DFT results

Mn2Mo3O11 (C2)
functional: r2SCAN+U
density: 3.07 g cm⁻³